Simulation summary

CaSe₂O₅ (calcium pyroselenite) (space group Pbca), (1 0 0) face / r²SCAN / surface energy: 0.4 J/m2
ZnCu₂SiTe₂S₂(1 0 0) surface (space group C2) / r²SCAN / surface energy: 0.4 J/m2
Mo2BeB (space group Amm2), (104) surface / r²SCAN / surface energy: 3.5 J/m2
Ti₈ScLa₇Sb₈O₄₈(112̄0) surface (space group P312) / r²SCAN (remark: perhaps lowered by a distortion) / surface energy: 2.1 J/m2